First-principles data

Crystal & System & Functional & Remark & Log10 of the uptake rate on Ru(0001) over that on SiO2 (250 °C) & Log10 of the uptake rate on Ru(0001) over that on SiO2 (350 °C) \\
\hline
clean ruthenium (0001) versus OH-terminated amorphous SiO₂ (4.1 OH/nm²) & initial uptake of bis(ethylcyclopentadienyl)ruthenium after the inhibitor bis(dimethylamino)dimethylsilane (100 Pa; a layer with a one-molecule gap in each cell wherever it stays), 10 Pa precursor partial pressure & transition-state theory on optB88-vdW//r2SCAN+rVV10 (no better than guessing on published processes) & r2SCAN+rVV10 missed its lab check on sticking probabilities; first steps on ideal surfaces, not a film's selectivity; one patch of a glass that a learned potential made; the slab has a lower form; this approach missed its lab check on selectivity; uptake on Ru(0001) may be too high; uptake on SiO2 may be too high & 19.7 & 17.0 \\